{"formula": "IrCa2Si", "sg": "No. 38", "xc": "GGA-PBEsol", "min. optical phonon freq. at Γ (imag. as negative) [1/cm]": 89.17, "e-ph coupling constant": 0.379, "average distance an electron travels between collisions at 300 K [nm]": 6.729}
{"formula": "YMg2", "sg": "No. 227", "xc": "GGA-PBEsol", "min. optical phonon freq. at Γ (imag. as negative) [1/cm]": 90.91}
{"formula": "Zr2BiSb", "sg": "R3m", "case": "-0.75% uniaxial strain along [0001]", "xc": "PET-MAD-S 1.6 (machine-learned potential)", "min. optical phonon freq. at Γ (imag. as negative) [1/cm]": 108.5}
{"formula": "In2Al3As5", "sg": "Imm2", "xc": "PET-MAD-S 1.6 (machine-learned potential)", "min. optical phonon freq. at Γ (imag. as negative) [1/cm]": 51.71, "κl,avg (300 K) [W/m-K]": 19.72, "average lattice thermal conductivity of the isotopically pure crystal at 300 K [W/m-K]": 19.76}
{"formula": "Zn3Pt2Mg", "sg": "No. 191", "xc": "GGA-PBEsol", "min. optical phonon freq. at Γ (imag. as negative) [1/cm]": 33.18}
{"formula": "Al2In3P4Sb", "sg": "No. 44", "case": "+0.8% strain applied along the [100] axis", "xc": "r²SCAN", "min. optical phonon freq. at Γ (imag. as negative) [1/cm]": 46.53}
{"formula": "ZnNbF6", "sg": "P312", "case": "at 5 GPa", "xc": "SevenNet-l3i5 (machine-learned potential)", "min. optical phonon freq. at Γ (imag. as negative) [1/cm]": 83.01}
{"formula": "Ag2LiSi", "sg": "No. 225", "xc": "HSE12s+SOC", "min. optical phonon freq. at Γ (imag. as negative) [1/cm]": 97.09}